Computed values

With HSE, we obtain for a complex of a hydrogen interstitial and a lanthanum-for-hafnium substitution in HfZrO4 (space group Pc) (polar orthorhombic phase, Hf and Zr in alternate (001) planes, charge +1, spin 1/2, about C1 symmetry, nucleus: Zr with 7 O at 2.01 to 2.35 Å, 2.11 Å from the atom with the most spin) (remark: a lower, rearranged state exists; the isotropic part lacks core polarization) a ⁹¹Zr anisotropic hyperfine coupling constant b (A∥ = a + 2b) of 0.89 MHz.